Calculations on a defect pair of a S-for-O substitution and a Sc-for-Hf substitution in monoclinic HfO2 (charge 0, spin 1/2, on the O site with 3 Hf at a mean 2.08 Å, about C1 symmetry, nucleus: Sc with 6 O at 2.06 to 2.39 Å and 1 S at 2.41 Å, part of the defect, 2.41 Å from the atom with the most spin) with PBEsol on HSE06 geometries (remark: transition-metal guests' couplings missed their lab check; this charge is never the stable one) yield an isotropic ⁴⁵Sc hyperfine coupling constant A_iso of 10.9 MHz and a ⁴⁵Sc dipolar hyperfine coupling constant T (A_∥ = a_iso + 2T) of 4.97 MHz. With DD-PBE0 on HSE06 geometries, we obtain for a defect pair of an O-for-N substitution and a Sc-for-Al substitution in AlN (aluminum nitride) (charge 0, spin 1/2, about C1 symmetry, nucleus: Sc with 3 N at 2.02 to 2.13 Å and 1 O at 2.14 Å, part of the defect and with the most spin) (remark: transition-metal guests' couplings missed their lab check; the orbital term is left out, and may be large) an isotropic ⁴⁵Sc hyperfine coupling constant A_iso of 95.6 MHz and a ⁴⁵Sc dipolar hyperfine coupling constant T (A_∥ = a_iso + 2T) of 36.8 MHz. Calculations on a defect pair of a Sc-for-Si substitution and a Sc-for-Si substitution in 4H-SiC (4H polytype, charge -1, spin 1/2, on the quasi-cubic site of Si and the quasi-cubic site of Si, about C1 symmetry, nucleus: Sc with 4 C at 2.09 to 2.14 Å, part of the defect, 2.09 Å from the atom with the most spin) with HSE (remark: transition-metal guests' couplings missed their lab check) yield an isotropic ⁴⁵Sc hyperfine coupling constant A_iso of 32.2 MHz and a ⁴⁵Sc dipolar hyperfine coupling constant T (A_∥ = a_iso + 2T) of 28.4 MHz. Calculations on Nb on Zr's site next to Sc on Zr's site in monoclinic ZrO2 (P21/c) (charge +1, spin 1/2, about C1 symmetry, nucleus: Sc with 7 O at 2.12 to 2.31 Å, part of the defect, 2.2 Å from the atom with the most spin) with DD-PBE0 on HSE06 geometries (remark: transition-metal guests' couplings missed their lab check; a lower, rearranged state exists) yield an isotropic ⁴⁵Sc hyperfine coupling constant A_iso of -11.7 MHz and a ⁴⁵Sc dipolar hyperfine coupling constant T (A_∥ = a_iso + 2T) of 0.58 MHz. Calculations on Sc on Hf's site in HfZrO4 (Pc) (polar orthorhombic phase, Hf and Zr in alternate (001) planes, charge +1, spin 1, about C1 symmetry, nucleus: Sc with 7 O at 2.08 to 2.25 Å, part of the defect, 2.15 Å from the atom with the most spin) with DD-PBE0 on HSE06 geometries (remark: transition-metal guests' couplings missed their lab check; a lower, rearranged state exists) yield an isotropic ⁴⁵Sc hyperfine coupling constant A_iso of -11.6 MHz and a ⁴⁵Sc dipolar hyperfine coupling constant T (A_∥ = a_iso + 2T) of 0.41 MHz.